DFT results

Calculations on B2Mg3N4 [C222, #21] with HSE06 yield a cell volume per atom of 14.7 Å³ per atom.

Calculations on the GaHf4N2PbTl(010) surface [Pmn2_1, #31] with r2SCAN yield an E_vac − E_F of 4.36 eV.

With r2SCAN+rVV10, we obtain for Ca2Mg2O12Pb2TeW [P1, #1] a cell volume per atom of 12.1 Å³ per atom.

With r2SCAN, we obtain for Cr2SnO6 [P42/mnm] a ΔH_f of -2.01 eV per atom.

With r2SCAN, we obtain for C2HfTa2 [P-3m1, #164] a ΔH_f of -0.74 eV per atom.

Calculations on Hf6Pt7Ge3As4 [R3] with PBEsol yield a cell volume per atom of 19.8 Å³ per atom.

With the study of doping limits (r2SCAN, against HSE06's band edges), we obtain for BiCuOS [P4/nmm, #129] a p-type Fermi-level pinning energy above the valence-band maximum of -0.25 eV and an n-type Fermi-level pinning position below the conduction band edge of 0.60 eV.

Calculations on NbO5V [P4/n, #85] with r2SCAN+U+rVV10 yield a net magnetization of 0.00 μB per atom.

With r2SCAN, we obtain for the O12ScY7(111) surface [C2/c, #15] a surface energy γ of 1.07 J/m^2.

With PBEsol, we obtain for Au4KLa2 [I4/mmm, #139] a modulus of elasticity in shear of 17 GPa and a Young's modulus of 43 GPa.

Calculations on InAlF4 [I4/mcm] with r2SCAN yield a ΔH_f of -3.17 eV per atom.

Calculations on B2GaO6Sc [R-3, #148] with r2SCAN yield a density of 4.16 g/cm³, an energy above the lowest-energy combination of other phases of 0 meV atom⁻¹ and a cohesive energy of the solid of 6.44 eV per atom.

Calculations on the KN9Sc6Zr2(010) surface [Cmmm, #65] with r2SCAN yield a surface energy γ of 0.88 J/m^2.

Calculations on S8V5 [P3m1, #156] with r2SCAN yield a net magnetization of 0.00 μB per atom.

With r2SCAN, we obtain for L12 Pd3Sn a modulus of elasticity in shear of 62 GPa and a Young's modulus of 165 GPa.

With r2SCAN, we obtain for Ta3Ru5 [Pbam] a net magnetization of 0.00 μB per atom.

With r2SCAN, we obtain for Fe3Nb3Si2 [R-3m, #166] a cell volume per atom of 13.8 Å³ per atom.

Calculations on a H_i center in BaGaI3 [Pnma, #62] with r2SCAN, against HSE06's band edges yield an E_C − E_D of 1.86 eV, an acceptor transition level relative to the valence band maximum of 0.58 eV, an ionization energy of the deepest defect level, measured from the nearer band edge of 0.58 eV and a formation energy of H_i⁺ at the VBM of 0.97 eV.

Calculations on Bi4GeTe4 [P-3m1, #164] with r2SCAN+D4 yield a density of 7.86 g/cm³, an energy above the lowest-energy combination of other phases of 56 meV atom⁻¹ and a total DOS at the Fermi energy of 0.02 per eV per atom.

Calculations on Hf8N12Ra3 [P321, #150] with r2SCAN yield a density of 10.79 g/cm³, a cohesive energy of the solid of 6.53 eV per atom and a total DOS at the Fermi energy of 0.126 per eV per atom.

With HSE06, we obtain for Cu11MnO16P3Si [Pm, #6] a computed band gap E_g of 1.97 eV.

Calculations on AgBa3Pb3 [C2/m, #12] with r2SCAN yield an average vacancy-set energy of 1.16 eV.

Calculations on Ca5Si2O8F2 [P21/c] with r2SCAN yield a density of 2.92 g/cm³, an energy above the lowest-energy combination of other phases of -2 meV atom⁻¹ and a cohesive energy of the solid of 6.09 eV per atom. When it is measured, the density is 2.92 g/cm³ (reinhardbraunsite (humite group), P2_1/b, synthetic F end member).

Calculations on the B-O5Ta2(100) surface [C2/c, #15] with r2SCAN (remark: about 0.6 eV less on a face of like energy) yield an ionization potential (semilocal DFT) of 8.10 eV and an electron affinity at the semilocal level of 4.43 eV. Measurements on O5Ta2 (phase not stated) find an electron affinity of 3.3 eV.